| crystal | symmetry | functional | result |
|---|---|---|---|
| SrPt3Bi3 | P63/m | r2SCAN+rVV10 | reflectance (λ = 450 nm) 40 %; reflectance (λ = 550 nm) 50 %; reflectance (λ = 633 nm) 51 %; reflectance (λ = 650 nm) 50 % |
| intermetallic Au6Zn2Sn | C2/m | r²SCAN | nearest-neighbour Au–Zn distance 2.67 Å; nearest-neighbour Au–Sn distance 2.83 Å |
| cesium sodium scandium phosphide Cs2NaScP2 | Ibam | r2SCAN+rVV10 | nearest-neighbour Sc–P distance 2.60 Å; nearest-neighbour Na–P distance 2.94 Å; nearest-neighbour Cs–Na distance 3.66 Å |
| AuTeSe | P3m1 | r2SCAN+rVV10 | gold 5d density of states at the Fermi energy per eV per gold atom 0.19; tellurium 5s density of states at the Fermi energy per eV per tellurium atom 0.016; tellurium 5p density of states at the Fermi energy per eV per tellurium atom 0.60; selenium 4p density of states at the Fermi energy per eV per selenium atom 0.36 |